We ran PBEsol ΔSCF on r2SCAN+rVV10 geometries on a surface Ru atom (bonded to 2 H and 9 Ru; level with the adsorbate-free surface's top heavy atom; one of 2 alike) beside reacted NH2 (turned into NH3 (with H from the slab, on Ru)) on H/Ru(0001) (1 ML, fcc hollow) (coverage 0.99 × 10¹⁴ cm⁻²) (remark: other products may be lower) and found that its Ru 3d5/2 core-electron binding energy (CEBE) from E_F on a scale anchored to one measured line is 279.72 eV and its E_B(Ru 3d5/2) − E_B(substrate Ru 3d5/2) is -0.28 eV.